First-principles data

We ran r2SCAN on TiMo$_{3}$As$_{4}$ [Pm] and found that its bulk modulus is 159 GPa.
When Pt7Au [Fm-3m] is calculated with r2SCAN, the bulk modulus is 256 GPa.
We ran r2SCAN on IrSi2 [Fm-3m] and found that its bulk modulus is 201 GPa.
We ran r2SCAN+rVV10 on SiH3I [P21/c] and found that its bulk modulus is 8 GPa.
When Na$_{4}$Sn$_{4}$(C$_{2}$O$_{4}$)$_{3}$F$_{6}$ [P-1] is calculated with r2SCAN, the bulk modulus is 22 GPa.
When La$_{2}$MnPd$_{3}$Sn$_{4}$ [P-4m2] is calculated with r2SCAN, the bulk modulus is 91 GPa.
When Sc$_{5}$HfN$_{4}$ [C2/m] is calculated with r2SCAN, the bulk modulus is 152 GPa.
When Y$_{3}$GaO [Cmcm] is calculated with r2SCAN, the bulk modulus is 86 GPa.
We ran r2SCAN+U on BaFe(SeO$_{4}$)$_{2}$ [P-1] and found that its bulk modulus is 53 GPa.
We ran r2SCAN on BaAgAl$_{6}$ [P4/mmm] and found that its bulk modulus is 64 GPa.
We ran r2SCAN on Zr3Ir2In3 [P-62m] and found that its bulk modulus is 136 GPa.
We ran r2SCAN on Ti$_{3}$VCo$_{4}$ [P4/mmm] and found that its bulk modulus is 172 GPa.
When Cs$_{3}$TiF$_{7}$ [P4/mbm] is calculated with r2SCAN, the bulk modulus is 26 GPa.
When Sc$_{5}$IrAu$_{4}$ [P4/mmm] is calculated with r2SCAN, the bulk modulus is 126 GPa.
When BiRhF6 [R-3] is calculated with r2SCAN, the bulk modulus is 26 GPa.
We ran r2SCAN on ScVPt6 [P4/mmm] and found that its bulk modulus is 236 GPa.